DFT results

The neutral O vacancy in KNa₁₁BiNb₃O₁₆ (space group C2, #5) was studied in DFT-r2SCAN, where its vacancy-induced Δμ_tot equals 0.00 Bohr magnetons. Within DFT-PBEsol, Al₂MoO₆ (aluminum molybdenum oxide) (space group P4₂/mnm, #136) is found to have a volume per atom of 10 Å3/atom. Within DFT-r2SCAN, SrO2 (space group C2/c) is found to have a ρ of 4.53 g/cc, an energy relative to competing phases of -104 meV atom⁻¹ and a cohesive energy E_c of 4.59 eV per atom. Experiment gives SrO2 (tetragonal, I4/mmm) a density of 4.71 g/cm³ (X-ray density). Within DFT-r2SCAN, the LiPr₂SbO₆ (101) surface (space group P2₁/c, #14) is found to have an E_surf of 1.1 J/m^2. Within DFT-r2SCAN, Ga7TcSi8O28 (space group P1) is found to have a shear modulus of 67 GPa and an elastic modulus (E) of 171 GPa. Sm₄CdZnPd₂O₁₂ (space group P1̄, #2) was studied in DD-r2SCANH (remark: 4f levels left out), where its DD-r2SCANH minimum direct gap minus fundamental gap equals 0.00 eV. Mo3Ge2N2 (space group P-6m2) was studied in DFT-r2SCAN, where its formation energy per atom equals -0.2 eV per atom. Mg₆In₂O₉ (magnesium indium oxide) (space group P3̄1m, #162) was studied in a learned potential, on a structure that the potential relaxed and DFT didn't, where its volume of the MLFF-optimized structure without DFT optimization equals 10.38 Å3/atom, its MLIP formation energy (MLIP-relaxed structure, no DFT relaxation) equals -2.694 eV per atom and its ΔE_MLIP vs. competing phases (MLIP-relaxed, not DFT-relaxed) equals 75 meV atom⁻¹.